Calculated properties

- reaction Me-amd* + O* → CH3NC(CH3)NCH2* + OH* on Ir(111), Me-amd: N,N'-dimethylacetamidinate: r2SCAN+rVV10//rev-vdW-DF2 (remark: the same calculation in rev-vdW-DF2 missed its lab check) activation energy relative to the separately adsorbed reactants 1.33 eV
- Langmuir–Hinshelwood step HCl* + O* → OH* + Cl* on Si-terminated CoSi<sub>2</sub>(111): rev-vdW-DF2 (remark: this method missed its lab check) activation energy relative to the separately adsorbed reactants 0.05 eV
- the reaction Ru(dmpd)2* + H* → Ru(dmpd)* + Hdmpd* on Ru(10-15), Hdmpd: 2,4-dimethyl-1,3-pentadiene, dmpd: 2,4-dimethylpentadienyl: RPBE//rev-vdW-DF2 (remark: only an estimate, as no saddle converged) activation energy relative to the separately adsorbed reactants 1.49 eV
- reaction MoCp2* + H* → Mo(Cp)* + CpH* on Mo(321): r2SCAN+rVV10//rev-vdW-DF2 (remark: the same calculation in rev-vdW-DF2 missed its lab check; the saddle is only one stage's, and another may be higher; the barrier may be far too high, as the path may not begin at the reactant's lowest pose; DFT didn't follow the whole path; the saddle is mainly another motion than the bond's breaking) activation energy relative to the separately adsorbed reactants 1.59 eV